Simulation summary

alpha-cristobalite SiO2 (101) surface, single silanol coverage 4.9 /nm², reaction O-Hf(C5H5)(NMe2)2* + H2 → O-HfH(C5H5)(NMe2)* + HNMe2 (co-reactant's ligand exchange; following O-H* + HfCp(NMe2)3 → O-Hf(C5H5)(NMe2)2* + HNMe2; the grafted Hf is bonded to one O of the surface), A = 1.63 nm² per surface cell by rev-vdW-DF2//r2SCAN+rVV10 (remark: r2SCAN+rVV10 missed its lab check on barriers; a lower path may exist) → activation barrier (from the adsorbed state) 1.09 eV, transition-state energy (relative to the separated reactants) 1.04 eV
fluorine-passivated β-Ga2O3(010) with 11.6 fluorine atoms per nm², ligand transfer F* + GaCl3 → Cl* + GaFCl2, which hands Cl to a top Ga atom (originally bonded to 3 F and 2 O), surface area of 1.37 nm² per cell by rev-vdW-DF2//r2SCAN+rVV10 (remark: r2SCAN+rVV10 missed its lab check on barriers; a higher saddle may lie on the way; a lower path may exist; the surface is metastable, as it has a lower form) → activation barrier (from the adsorbed state) 0.75 eV, transition-state energy (relative to the separated reactants) -0.82 eV, reverse barrier (from the adsorbed products) 0.30 eV
clean Cu(111) surface, reaction C5H9O2* + H2O → tBuCOOH + OH* at a full inhibitor layer of pivalic acid (bound by tBuCOOH → C5H9O2* + ½ H2; 3.4 per nm²), A = 1.48 nm² per cell by rev-vdW-DF2//r2SCAN+rVV10 (remark: r2SCAN+rVV10 missed its lab check on layers' densities and losses; a higher saddle may lie on the way) → activation barrier (from the adsorbed state) 0.76 eV, transition-state energy (relative to the separated reactants) -0.22 eV
amorphous form of AlF3, ligand transfer F* + AlCl(CH3)2 → CH3* + AlFCl(CH3), which hands CH3 to a top Al atom (originally bonded to 5 F), surface area of 1.39 nm² per cell by RPBE//r2SCAN+rVV10 (remark: r2SCAN+rVV10 missed its lab check on barriers; a higher saddle may lie on the way; one site of one small amorphous model; the barrier may be largely the molecule's release from another site) → activation barrier (from the adsorbed state) 1.21 eV, transition-state energy (relative to the separated reactants) 0.16 eV, reverse barrier (from the adsorbed products) 1.02 eV, overall barrier (largest rise from any state to a later one, desorption included) 1.21 eV
Si(110):H (1 H per top Si), etch step (*Si)(*SiH)SiCl2 + Cl2(g) → (*SiH)SiCl3 + *SiCl (Cl2 breaking the Si-Si back bond; once the site has reacted with 1 HCl), simulation cell of 1.25 nm² by rev-vdW-DF2//r2SCAN+rVV10 (remark: r2SCAN+rVV10 missed its lab check on barriers; a lower path may exist) → activation barrier (from the adsorbed state) 1.18 eV, transition-state energy (relative to the separated reactants) 0.92 eV, reverse barrier 4.94 eV, overall barrier (largest rise from any state to a later one) 1.18 eV
amorphous Si3N4 with 4.3 NH2 and 4.3 NH per nm², reaction N-H* + Ge2H6 → N-GeH2(GeH3)* + H2, 1.16 nm² cell by rev-vdW-DF2//r2SCAN+rVV10 (remark: r2SCAN+rVV10 missed its lab check on barriers; its edge-sharing tetrahedra may be unusually reactive; one patch of a glass that a learned potential made; the slab has a lower form) → activation barrier (from the adsorbed state) 1.78 eV, transition-state energy (relative to the separated reactants) 1.36 eV
clean Mo(110) surface, reaction toluidine → C7H8N* + H* (by C-H scission; toluidine = p-toluidine), A = 1.12 nm² per cell by rev-vdW-DF2//r2SCAN+rVV10 (remark: r2SCAN+rVV10 missed its lab check on barriers) → activation barrier (from the adsorbed state) 0.51 eV, transition-state energy (relative to the separated reactants) -2.73 eV
H-covered 4H-SiC(0001) with bilayer steps, reaction H* + H* → H2(g) (recombinative desorption) at an atom of a step's edge and the lower terrace's nearest (C-H and Si-H), 2.62 nm² cell by HSE06-D3(BJ)//r2SCAN+rVV10 (remark: r2SCAN+rVV10 missed its lab check on barriers) → activation barrier 4.00 eV, reverse barrier (from the adsorbed products) 0.17 eV
clean Si(001)-(2×1), reaction 2 As (top layer) → As2(g) + a dimer vacancy (desorption of a group V dimer) at the two atoms of one dimer (bare As and bare As), A = 2.36 nm² per surface cell by rev-vdW-DF2//r2SCAN+rVV10 (remark: not checked against measurements; its electronic state is in doubt; no saddle was found) → activation barrier 4.93 eV
amorphous Al2O3 with 7.2 OH per nm², reaction O-H* + Mo(MeCp)(CO)2(NO) → O-Mo(CO)2(NO)* + MeCpH (Mo(MeCp)(CO)2(NO) = dicarbonyl(methylcyclopentadienyl)(nitrosyl)molybdenum), 1.11 nm² cell by optB88-vdW//r2SCAN+rVV10 (remark: r2SCAN+rVV10 missed its lab check on barriers; a higher saddle may lie on the way; crowded by its periodic images; one patch of a glass that a learned potential made; the slab has a lower form) → activation barrier (from the adsorbed state) 1.22 eV, transition-state energy (relative to the separated reactants) 0.00 eV
borophosphosilicate glass (BPSG) with 3 B and 2 P atoms per 14 Si atoms (Si28B6P4O75 cell), reaction B-O + NH3 → B-NH2 + H-O of one molecule with one B-O bond, for the bond with the lowest-lying transition state identified by rev-vdW-DF2 on r2SCAN+rVV10 geometries (remark: barely checked against measurements; the glass is a bond-switching model; probably about 0.2 eV too low, to judge by coupled cluster on molecules) → activation barrier (from the molecule's lowest state beside the bond) 1.03 eV
a-HfO2 (6.7 OH/nm²), reaction O-H* + SiPh(OMe)3 → O-SiPh(OMe)2* + MeOH (SiPh(OMe)3 = trimethoxy(phenyl)silane), A = 1.19 nm² per cell by HSE06-D3(BJ)//r2SCAN+rVV10 (remark: r2SCAN+rVV10 missed its lab check on barriers; includes a surface proton's move; one patch of a glass that a learned potential made; the saddle covers only part of the step) → activation barrier (from the adsorbed state) 0.79 eV
otherwise clean Si(001)-2×1, reaction CH3* + H* → CH4(g) (recombinative desorption) at the two atoms of one dimer (Si-CH3 and Ge-H), 2.36 nm² cell by rev-vdW-DF2//r2SCAN+rVV10 (remark: r2SCAN+rVV10 missed its lab check on barriers; a higher saddle may lie on the way; other bonds change too; the surface rearranged as it relaxed) → activation barrier 2.12 eV, reverse barrier (from the adsorbed products) 1.14 eV
fluorinated bixbyite In2O3(111), with 3.4 F per nm², ligand transfer F* + SiHCl(CH3)2 → H* + SiFCl(CH3)2, which hands H to a top In atom (originally bonded to 3 O and 3 F), 1.78 nm² cell by r2SCAN+rVV10 (remark: this method missed its lab check on barriers) → activation barrier (from the adsorbed state) 0.93 eV, transition-state energy (relative to the separated reactants) 0.41 eV, reverse barrier (from the adsorbed products) 0.88 eV, overall barrier (largest rise from any state to a later one, desorption included) 0.93 eV
a-TiO2 (4.1 OH/nm²), reaction HfCpCl3 → Hf(C5H5)Cl2* + Cl* (HfCpCl3 = trichloro(cyclopentadienyl)hafnium), A = 1.46 nm² per cell by r2SCAN+rVV10 (remark: this method missed its lab check on barriers; one patch of a glass that a learned potential made; the saddle may be that of another motion) → activation barrier (from the adsorbed state) 0.39 eV, transition-state energy (relative to the separated reactants) -1.43 eV
Re(0001) with 1.0 O/nm² on the terrace, etch step *ReO + *O → ReO2(g) (the Re is an adatom, and takes O from the terrace), surface area of 1.05 nm² per cell by rev-vdW-DF2//r2SCAN+rVV10 (remark: not checked against measurements) → activation barrier 0.62 eV, reverse barrier (from the adsorbed products) 0.31 eV
bare TiN(100), reaction C5H4N* + H2 → pyridine + H* at a full inhibitor layer of pyridine (bound by pyridine → C5H4N* + ½ H2; 4.5 per nm²), 1.78 nm² cell by r2SCAN+rVV10 (remark: this method missed its lab check on layers' densities and losses) → activation barrier (from the adsorbed state) 0.65 eV, transition-state energy (relative to the separated reactants) 0.47 eV, reaction energy (from the separated reactants to the adsorbed products) -0.50 eV, reaction energy (from the separated reactants to the separated products) 0.79 eV, desorption energy of the gaseous product 1.29 eV